First-principles data

CuGa3In in P2_1/m, monoclinic, (010) facet, d_slab = 3.9 Å by DFT (LDA) => work function φ 4.4 eV
BaSr2FeO5 in Immm by DFT (r2SCAN) (remark: doubtful) => magnetization M 0.4 μ_B/atom
CeIrAlH2 in P63/mmc, F substituting for H, 1 in 12 by DFT-PBEsol (remark: doubtful) => net μ_spin per cell 3.97 μ_B
NiAg8 in I4/mmm, (110) surface, 18.0 Å film by DFT-PBEsol => density of states N(E) averaged over approximately EF ± 0.2 eV 0.340 states/eV per atom
chalcopyrite Sb2SiZn, (110) facet, d_slab = 8.5 Å by PET-OMAD-S (machine-learned potential) => surface energy 0.6 J/m^2
In2TaNbO8 in P2 by SevenNet-0 (machine-learned potential) => K0 158 GPa
α-rhombohedral boron, substitutional Fe impurity (6-fold site), on 1 of 48 sublattice sites by hybrid DFT (HSE06) => substitution energy 4.1 eV
B4Co2Ta in Immm, orthorhombic, (100) facet, d_slab = 7.6 Å by DFT (r2SCAN) => surface energy 3.3 J/m^2
ordered Mg0.5Zn0.5Te in Pm, monoclinic by hybrid DFT (HSE06) => volume 31 A^3/atom
AgBa2 in I4/mmm, tetragonal, (101) facet, d_slab = 11.7 Å by PBEsol+D3(BJ) (remark: doubtful: it includes the strain energy of another functional's geometry) => surface energy 0.7 J/m^2
BaSrPd2Ga2 in P-3m1, Si substituting for Ga, 1 in 8 by hybrid DFT (HSE06) => density of states N(E) averaged over approximately EF ± 0.4 eV 0.607 states/eV per atom
ScTe2 in C2/m, monoclinic, W on the Sc site, on 1 of 10 sublattice sites by hybrid DFT (HSE06) => substitution energy 4.6 eV
AgPt9V2 in P4/mmm, tetragonal, Ir on the Pt site (site 1 of 4), on 1 of 18 sublattice sites by DFT (r2SCAN) (remark: doubtful) => net μ_spin per cell 4.198 μ_B
FeMg2O6Ta in R3, rhombohedral, Cl on the O site (site 1 of 2), 2.38% Cl doping by DFT-PBEsol (remark: not the ground state; doubtful: the cell isn't fully relaxed) => net μ_spin per cell 34 μ_B, maximum local spin moment 3.780 μ_B
Bi3S2Sb3Te7 in P1, triclinic, 2D form, 1L by rVV10 => electron effective mass 0.12 m0
Co3Ir5 in Cmmm, orthorhombic, Al on the Co site (next to 4 Co and 8 Ir), on 1 of 12 sublattice sites by r²SCAN+rVV10 => density of states N(E) averaged over approximately EF ± 0.4 eV 1.074 states/eV per atom, spin polarisation of the electronic states near the Fermi level -9.96 %, net μ_spin per cell 26.62 μ_B, maximum local spin moment 2.010 μ_B
Ag4Mg6Y in P-6m2, hexagonal by r²SCAN+rVV10 => density of states N(E) averaged over approximately EF ± 0.4 eV 0.404 states/eV per atom
BaInTaO5, (110) film, about 11 Å thick (on the ordered crystal's own axes), with Ra for the outermost Ba by HISS => ionisation energy 6.7 eV
As2CaFeNi in I-4m2, tetragonal, (100) facet, d_slab = 7.9 Å by HSEsol (remark: not the ground state) => work function φ 4.5 eV
Mo2NbSeTe7Ti in Pm, monoclinic by PET-OMat-S (machine-learned potential) (remark: doubtful: it includes the strain energy of another functional's geometry) => formation energy from the elements -0.4 eV atom⁻¹
Rb6Ag3Cr3SeCl17 in P1 by DFT (r2SCAN) (remark: doubtful) => maximum local spin moment 2.856 μ_B
NiPtZn3 in C2/c, monoclinic, (010) facet, d_slab = 13.6 Å by r²SCAN+rVV10 => surface energy 1.3 J/m^2
Mg4ZnGa, (110) film, about 12 Å thick by DFT-PBEsol (remark: doubtful) => density of states N(E) averaged over approximately EF ± 0.2 eV 0.492 states/eV per atom
NiPS in Pca2_1, orthorhombic, (100) facet, d_slab = 10.9 Å by DFT (r2SCAN) => density of states N(E) averaged over approximately EF ± 0.2 eV 0.436 states/eV per atom
AsNbNi in Pnma, orthorhombic, (100) facet, d_slab = 9.4 Å by DFT (r2SCAN) => nearest-neighbor distance averaged over all atoms 2.424 Å, slab thickness between the outermost nuclei 9.174 Å, shortest interatomic distance 2.241 Å
Al4Ni5Zr in P4/mmm, tetragonal, neutral Ni monovacancy (site 3 of 3), 40-atom supercell by DFT (r2SCAN) => maximum host-atom displacement 0.086 Å
Ag3Al2F10Tl in Pmm2, orthorhombic by rev-vdW-DF2 (remark: doubtful: the cell and its end members may not have kept one structure) => enthalpy of mixing ΔH_mix from the I4mm end members Tl2AlF5 and Ag2AlF5 5.717 meV atom⁻¹
H2MnPCO6 in C2/m, monoclinic, As on the P site, on 1 of 4 sublattice sites by TM (remark: doubtful: it includes the strain energy of another functional's geometry) => substitution energy 3.7 eV
GaGeNaO4 in I-4, tetragonal, neutral Ge monovacancy, 35-atom cell, μi = μi(pure element) by SevenNet-0 (machine-learned potential) => formation energy 11.9 eV
Be2Y2SiO7 in P-421m by HISS => computed minimum direct band gap 7.944 eV
Cl6CsV in C2/m, monoclinic, (010) facet, d_slab = 6.9 Å by DFT (r2SCAN) => surface energy 0.1 J/m^2
sodium (Na) in Im-3m, cubic, (111) facet, d_slab = 19.3 Å by WC => work function φ 2.6 eV; vs experimental value: Na (Im-3m): work function = 2.8 eV (photoelectric effect)